Simulation summary

| formula | symmetry | case | method | theoretical energy gap [eV] |
|---|---|---|---|---|
| LaIr2Al2 | P4/nmm | (100) surface, 8.5 Å film | DFT-HSE06 | 0.0 |
| tetragonal Hf5Sb4 | I4/m | - | MS1 | 0.0 |